Calculated properties

formula & symmetry & theory & density of states N(E) averaged over approximately EF ± 0.2 eV [states/eV per atom] & Fermi-surface average of vF [10⁵ m/s] \\
\hline
intermetallic TaPt₂ & I4/mmm & HSE & 0.294 & 6.672 \\